First-principles data

Formula  Case  Method  Remark  Zinc-67 quadrupolar coupling C_Q [MHz]
am-InGaZnO4  Zn atom (bonded to 4 O; 3.71 Å from the defect) at an O vacancy (charge 0; the missing O was bonded to 3 In and 1 Zn; nearest metals In at 1.5 Å, In at 2.0 Å, In at 2.4 Å, Zn at 2.5 Å and Zn at 3.1 Å)  LAK on r2SCAN geometries  such values missed their lab check; a learned potential made the glass  21.6